DFT results

Within DFT-r2SCAN, Ti$_5$VFe$_4$ (P4/mmm) is found to have a net spin moment of 0.0 Bohr magnetons per atom.

MgGa2Se4 (I-4) was studied in the RPA on the volume (on r2SCAN's orbitals), where its V$_0$ (RPA) equals 25.14 Å³/atom.

Nowotny–Juza LiMgAs was studied in a learned potential, harmonic, on a structure that the potential relaxed and DFT didn't, where its lowest zone-center optical phonon frequency (MLIP, imaginary shown as negative) equals 254 cm⁻¹, its ML-potential frequency of the top Gamma-point phonon excluding the LO shift equals 331 cm⁻¹, its lowest phonon frequency at cell-doubling wavevectors from a machine-learning potential (negative if imaginary) equals 93 cm⁻¹, its frequency of the most unstable phonon mode with a machine-learned interatomic potential (negative, or 0 if all modes are stable) equals 0 cm⁻¹, its upper limit of the phonon spectrum predicted by an ML potential equals 416 cm⁻¹ and its MLIP-predicted mean phonon wavenumber equals 235 cm⁻¹.

Hf$_2$ZrO (Cc) was studied in derived from r2SCAN and from the RPA on formation and cohesion (on r2SCAN's orbitals), where its absolute difference between the RPA and DFT formation energies equals 0.039 eV/atom.

The (10$\bar{1}$) facet of Pt$_2$V$_8$O$_{15}$ (C2/c) was studied in DFT-r2SCAN, where its surface energy per unit area equals 0.8 J m-2.

Within DFT-HSE06, Nd$_2$Ti$_3$O$_8$Br$_2$ (Pbcn) (remark: 4f levels left out) is found to have a computed band-gap energy of 3.9 eV.

Within DFT-r2SCAN, chalcopyrite MgSiP$_2$ is found to have a heat of formation of -0.5 eV/atom.

cristobalite-type BPO$_4$ was studied in diffusion Monte Carlo on cohesion (with LDA's fixed nodes, against r2SCAN), where its DMC correction to the cohesive energy equals -0.01 eV/atom.

Within DFT-r2SCAN, Ce$_6$Mg$_{23}$Si (Fm$\bar{3}$m) (remark: the magnetic order is undecided) is found to have a max. atomic moment of 1.04 μ_B, a saturation magnetisation μ_0M_s of 0.12 T, an absolute DOS spin polarization at E$_F$ of 17 % and a min(E$_{non}$-FM) − E$_{FM}$ of 1 meV per magnetic atom.

Na2NbH6 (I4/mmm) was studied in DFT-r2SCAN, where its net spin moment equals 0.0 Bohr magnetons per atom.

The (11$\bar{2}$0) facet of ordered Cd$_{0.8}$Zn$_{0.2}$Te (R3m) was studied in r2SCAN+rVV10, where its surface energy per unit area equals 0.4 J m-2.

CrZr$_3$S$_6$ (R$\bar{3}$) was studied in DFT-r2SCAN, where its V/N equals 21 Å³/atom.